First-principles data

rev-vdW-DF2 with HSE06 band edges gives B at the P position in ordered In0.25Al0.75P (P-43m, no. 215) (ordered structure, atoms exchanged with the bulk elements) (remark: not checked against measurements) a formation energy with Fermi level in mid gap of 3.29 eV and a most stable charge with Fermi level in mid gap of -2 e.
r²SCAN with HSE06 band edges gives a Cl interstitial defect in ordered In0.25Al0.75As (P-43m, no. 215) (ordered structure, atoms exchanged with the bulk elements) (remark: a lower state may be missing; not checked against measurements) a formation energy with Fermi level in mid gap of 1.25 eV and a most stable charge with Fermi level in mid gap of -1 e.
rev-vdW-DF2 with HSE06 band edges gives Pd on Al's site in In3AlAs4 (P-43m) (an ordered alloy, with the pure elements as reservoirs) (remark: not checked against measurements) a formation energy with Fermi level in mid gap of 2.23 eV and a most stable charge with Fermi level in mid gap of 0.00 e.
r²SCAN+rVV10 with HSE06 band edges gives Pt on Pb's site in galena (PbS) (Fm-3m) (with the pure elements as reservoirs) (remark: not checked against measurements) a formation energy with Fermi level in mid gap of 2.05 eV and a most stable charge with Fermi level in mid gap of -2 e.
r²SCAN with HSE06 band edges gives Cd at the Sr position in Aurivillius-phase Bi2O9SrTa2 (Cmc2_1, no. 36) (using elemental reference phases for the atomic chemical potentials) (remark: not checked against measurements) a formation energy with Fermi level in mid gap of 4.97 eV and a most stable charge with Fermi level in mid gap of 0.00 e.
hybrid DFT (HSE06) gives K at the Ga position in corundum-type Ga2O3 (using elemental reference phases for the atomic chemical potentials) (remark: not checked against measurements) a formation energy with Fermi level in mid gap of 6.55 eV, a most stable charge with Fermi level in mid gap of -2 e, a formation energy with Fermi level at valence band top (charge +1) of 6.63 eV, a formation energy with Fermi level at valence band top (charge 0) of 7.73 eV, a formation energy with Fermi level at valence band top (charge -1) of 9.23 eV and a formation energy with Fermi level at valence band top (charge -2) of 11.19 eV.
hybrid DFT (HSE06) gives interstitial Ag in B4C (Cm) (with the pure elements as reservoirs) (remark: a lower state may be missing; not checked against measurements) a formation energy with Fermi level in mid gap of 7.63 eV, a most stable charge with Fermi level in mid gap of 1 e, a formation energy with Fermi level at valence band top (charge +1) of 5.72 eV and a formation energy with Fermi level at valence band top (charge -1) of 11.06 eV.
hybrid DFT (HSE06) predicts that Ba at the Ge position in tetragonal GeO2 (using elemental reference phases for the atomic chemical potentials) (remark: not checked against measurements) has a formation energy with Fermi level in mid gap of 7.72 eV, a most stable charge with Fermi level in mid gap of -1 e, a formation energy with Fermi level at valence band top (charge 0) of 8.42 eV, a formation energy with Fermi level at valence band top (charge -1) of 9.61 eV and a formation energy with Fermi level at valence band top (charge -2) of 11.56 eV.
hybrid DFT (HSE06) gives a Cu interstitial defect in ordered In0.5Al0.5P (P-4m2, no. 115) (using elemental reference phases for the atomic chemical potentials) (remark: a lower state may be missing; not checked against measurements) a formation energy with Fermi level in mid gap of 0.93 eV, a most stable charge with Fermi level in mid gap of 1 e and a formation energy with Fermi level at valence band top (charge +1) of -0.20 eV.
r²SCAN with HSE06 band edges predicts that Cd at the Sc position in C-type O3Sc2 (at the 8a Wyckoff position, CN = 6 (O), d_avg = 2.12 Å, Δμ_i = 0 for all exchanged species, referenced to the pure elements) (remark: a lower state may be missing; not checked against measurements) has a formation energy with Fermi level in mid gap of 6.75 eV and a most stable charge with Fermi level in mid gap of -1 e.
r²SCAN with HSE06 band edges gives Se on O's site in Dy2O3 (Ia-3) (with the pure elements as reservoirs) (remark: the guest's 4f shell is frozen; not checked against measurements) a formation energy with Fermi level in mid gap of 4.85 eV and a most stable charge with Fermi level in mid gap of 0.00 e.
rev-vdW-DF2 with HSE06 band edges gives Zn at the Al position in ordered AlSb0.5As0.5 (P-4m2, no. 115) (ordered structure, atoms exchanged with the bulk elements) (remark: not checked against measurements) a formation energy with Fermi level in mid gap of 0.67 eV and a most stable charge with Fermi level in mid gap of -1 e.
rev-vdW-DF2 with HSE06 band edges predicts that Er at the Sn position in ordered inverse spinel O4SnZn2 (P4_122, no. 91) (using elemental reference phases for the atomic chemical potentials) (remark: the guest's 4f shell is frozen; not checked against measurements) has a formation energy with Fermi level in mid gap of -2.49 eV and a most stable charge with Fermi level in mid gap of -1 e.
hybrid DFT (HSE06) gives Mg at the Sb position in antimonselite (Sb2Se3) (at the 4c position, 6 × Se at ⟨d⟩ = 2.95 Å, Δμ = 0 for every species exchanged, relative to its elemental phase) (remark: not checked against measurements) a formation energy with Fermi level in mid gap of -1.73 eV, a most stable charge with Fermi level in mid gap of -1 e, a formation energy with Fermi level at valence band top (charge +1) of -1.80 eV and a formation energy with Fermi level at valence band top (charge -1) of -1.00 eV.
hybrid DFT (HSE06) gives a Ti interstitial defect in normal spinel Al2MgO4 (using elemental reference phases for the atomic chemical potentials) (remark: a lower state may be missing; a hybrid suits this metal reservoir poorly; not checked against measurements) a formation energy with Fermi level in mid gap of 2.15 eV, a most stable charge with Fermi level in mid gap of 3 e, a formation energy with Fermi level at valence band top (charge +4) of -10.96 eV, a formation energy with Fermi level at valence band top (charge +3) of -8.62 eV, a formation energy with Fermi level at valence band top (charge +2) of -4.42 eV and a formation energy with Fermi level at valence band top (charge +1) of 1.80 eV.
hybrid DFT (HSE06) predicts that Co at the Hf position in t-HfO2 (using elemental reference phases for the atomic chemical potentials) (remark: a hybrid suits this metal reservoir poorly; not checked against measurements) has a formation energy with Fermi level in mid gap of 6.24 eV, a most stable charge with Fermi level in mid gap of -2 e, a formation energy with Fermi level at valence band top (charge +5) of 1.15 eV, a formation energy with Fermi level at valence band top (charge -1) of 10.48 eV, a formation energy with Fermi level at valence band top (charge -2) of 12.58 eV and a formation energy with Fermi level at valence band top (charge -4) of 23.63 eV.